Calculations on tetragonal Hf₄NiAl (#97) with DFT (PBEsol) yield a K0 of 128 GPa.
With DFT (PBEsol), we obtain for tetragonal KPd₂P₂ (#139) a K0 of 34 GPa.
Calculations on orthorhombic V₆CrMo₃ (#38) with PET-OMat-S (machine-learned potential) yield a K0 of 204 GPa.
With rVV10, we obtain for triclinic HfSe₂BrCl (#1) a K0 of 26 GPa.
With DFT (PBEsol), we obtain for triclinic Mg₂Be₄SeS₅ (#1) a K0 of 78 GPa.
Calculations on Sr2ZnCd3Al2Si2 (C2) with PET-OMat-S (machine-learned potential) yield a K0 of 49 GPa.
With DFT (PBEsol), we obtain for trigonal HIrS₂ (#156) a K0 of 49 GPa.
With DFT (PBEsol), we obtain for K2HfF4Cl2 (C2/m) a K0 of 17 GPa.
With PET-MAD-S 1.6+D3(BJ) (machine-learned potential), we obtain for monoclinic Hg₂AtBr₃ (#8) a K0 of 10 GPa.
With DFT (PBEsol), we obtain for Sr2N2Cl (C2/c) a K0 of 49 GPa.
With DFT (PBEsol), we obtain for orthorhombic Fe₆Sn₃Si₂Ge (#71) a K0 of 190 GPa.
Calculations on rhombohedral Hf₂NiGa₃ (#166) with HSE06 hybrid DFT yield a K0 of 141 GPa.